DFT results

* orthorhombic InSn3Y2 (Amm2): optB86b-vdW density 6.99 g/cm³, energy above competing phases 19 meV/atom, states at Fermi level 0.50 per eV per atom
* monoclinic Mg4O5Zn (C2/m): Boltzmann equation in r2SCAN+rVV10 share of the lattice thermal conductivity that is tunnelling between modes at 300 K by the Boltzmann equation in r2SCAN 4.23 %, ratio of the best direction's lattice thermal conductivity to the worst's at 300 K by the Boltzmann equation in r2SCAN 1.87, lattice thermal conductivity in r2SCAN with dispersion forces at 300 K in the worst direction 12.31 W/(m K), mean width of the phonons, as a share of their frequency, at 300 K by the Boltzmann equation in r2SCAN 1.32 %, mean lattice thermal conductivity at 300 K by the Boltzmann equation in r2SCAN 17.54 W/(m K)
* tetragonal CdTe2Zn (I-42d): r²SCAN volume 31.7 Å³ per atom
* monoclinic Ag3AlMg (P21/c): r²SCAN density 7.32 g/cm³, energy above competing phases 23 meV/atom, cohesive energy 2.90 eV/atom, states at Fermi level 0.29 per eV per atom
* Ba4SbCl5 (Immm): HSEsol, of the electrons alone, at long wavelengths birefringence 0.165, refractive index 1.921
* DyAgIn2 (I4/mmm): r²SCAN formation energy -0.47 eV per atom
* tetragonal Al4PtSi2Tb2 (I4/mmm): GGA-PBEsol phonon-limited resistivity at 300 K 23.6 μΩ cm
* cubic Hf3NZn3 (Fd-3m): r²SCAN computed band gap 0.00 eV